Simulation summary

compound	symmetry	functional	elastic Debye temperature [K]
HfNb3PtIn	P1	PBEsol	255.5